Simulation summary

1. Ta2Co3NiSi4 (tantalum cobalt nickel silicide) in C222, no. 21: PBEsol+SOC theoretical band gap 0.00 eV
2. Na2ZnTiTe4 (sodium zinc titanium telluride) in I-4, no. 82: HSE06 theoretical band gap 1.69 eV
3. Co2MnGa intermetallic in P4/mmm, no. 123, starting from P4/mmm structure 1: r2SCAN-L cell volume per atom 11.6 A^3/atom
4. Ba2LiO6I in Fm-3m, no. 225: BEEF-vdW (remark: doubtful) hole effective mass (harmonic mean over directions) 1.687 m0
5. Zr4Si5Ge3 in Cm, no. 8: revTPSS (remark: doubtful: it includes the strain energy of another functional's geometry) ΔE_f -0.77 eV/atom
6. In2TaNbO8 (indium tantalum niobium oxide) in P2, no. 3: HSE06@PBE theoretical direct band gap 5.480 eV
7. Li2CdSiS2Se2 in Fmm2: PBEsol bulk elastic modulus 41 GPa
8. MnCoNi6 intermetallic in Pmm2, no. 25, +1.5% strain along the [001] axis, no transverse cell relaxation: PBEsol net magnetic moment μ 1.06 μB/atom
9. MnPb4S2Te3 in I4mm: HSE06 theoretical band gap 0.77 eV
10. Ba2IrO4 (barium iridium oxide) in I4/mmm, no. 139, (001)-plane biaxial strain: -1%: PET-OMat-S (machine-learned potential) cell volume per atom 15.7 A^3/atom
11. Co3PO8 in R-3m, no. 166, pressure: 20 GPa: r2SCAN reflectivity R(λ = 589 nm) 21.74 %, n(589 nm) 2.739, absorption index k at 589 nm 0.141, n(193 nm) 1.224, absorption index k at 193 nm 1.656
12. NaSrRhF6 (sodium strontium rhodium fluoride) in P312, no. 149, (0001)-plane biaxial strain: +1.6%: HSE06 theoretical band gap 4.65 eV
13. CaFe5 intermetallic in P6/mmm, no. 191: PBEsol net magnetic moment μ 1.57 μB/atom
14. C12H4I4O2S4 in P-1, no. 2: MACE-MPA-0+D3(BJ) (machine-learned potential) (remark: doubtful: it relaxed to a cell whose proportions differ from the given one's by over 8%) ΔE_f -0.06 eV/atom
15. Hf2TiRu intermetallic in P4/mmm, no. 123, (001)-plane biaxial strain: +1.5%: HSE06 electronic density of states near the Fermi level (within about 0.2 eV) 0.867 states/eV per atom, average Fermi velocity 4.031 10⁵ m/s
16. PtLa4SeS2 in Imma, no. 74, Imma atomic arrangement with 62% mixed pairs: MS0 (remark: doubtful: it includes the strain energy of another functional's geometry) energy relative to the P2/m ordering 6.523 meV per atom